First-principles data

formula, symmetry, case, method, result
WTaS2Se2, No. 156, -1.5% (0001) biaxial strain, rVV10, "energy relative to the unstrained cell 6.682 meV/atom; mean in-plane stress, positive in tension -3.509 GPa"
defect chalcopyrite Al2CdTe4, -, +2% strain applied along the [100] axis, PBE, "energy relative to the unstrained cell 1.148 meV/atom; uniaxial stress, positive in tension 0.558 GPa"